Simulation summary

HgZn2S2Te (Imm2), aluminum substitutional on mercury, substitution level 1/5 | r2SCAN meta-GGA | theoretical max. energy gap near E_F: 0.687 eV | theoretical energy separation between the highest filled and lowest empty states: 0.000 eV
intermetallic VW5Mo6 (001) (Immm), 19.9 Å thick layer | PET-OMAD-S (machine-learned potential) | γ_surf: 3.23 J m⁻²